r²SCAN + T-matrix and Boltzmann transport predicts that Ca incorporated on the Si sublattice in 4H-silicon carbide (4H, Si(k) site, q = -2, defect concentration 1×10²⁰ cm⁻³, free-carrier scattering neglected) (remark: this method missed its lab check on dopants that give free carriers; the defect's scattering is probably a little low) has a mean phonon-defect scattering rate from the force-constant change alone (2 THz) of 0.50 ns⁻¹, a mean phonon-defect scattering rate from the force-constant change alone (3 THz) of 3.1 ns⁻¹, a mean phonon-defect scattering rate from the force-constant change alone (4 THz) of 18 ns⁻¹, a mean phonon-defect scattering rate from the force-constant change alone (6 THz) of 340 ns⁻¹, a mean phonon-defect scattering rate from the force-constant change alone (8 THz) of 120 ns⁻¹ and a mean phonon-defect scattering rate from the force-constant change alone (12 THz) of 71 ns⁻¹.